Task: estimate the r2SCAN+D3(BJ) result for C$_3$S$_8$ in P-1, #2 (under 3 GPa) (remark: without LO-TO splitting).
Answer: highest zone-center phonon 1450 cm⁻¹

Q: What does r2SCAN meta-GGA give for AlCFe$_2$Ni in P4/mmm, #123 (remark: doubtful; without LO-TO splitting)?
A: The highest zone-center phonon is 679 cm⁻¹.